HSEsol run on CoMnV2As2 (R3m, no. 160) finished: calculated Eg = 1.1 eV
PW91 run on HfTiO4 (P-4m2) (remark: doubtful) finished: harmonic average of the effective mass of holes over crystal directions = 1.247 m0